Q: What does r²SCAN give for MgPt₄Zn₃ [I4/mmm] ((100)-plane biaxial strain: -2.4%)?
A: The c-axis lattice parameter is 13.66 Å, the density is 14.69 g cm⁻³, the average nearest-neighbor distance is 2.606 Å, the shortest Zn–X distance (X in the first shell) is 2.593 Å, the d_max from Zn to its first coordination shell is 2.880 Å and the out-of-plane strain normal to (100) is 2.662 %.